Calculated properties

Formula  Symmetry  Functional  Bulk modulus B_0 [GPa]
In₂Al₄O₉  P3̄c1  r²SCAN  224
Ta₅Ga₂C₃  R3̄m  GGA-PBEsol  231
CaLu2ZrN4  Fmm2  r²SCAN  157
K₂AuGa  R3m  r2SCAN+rVV10  13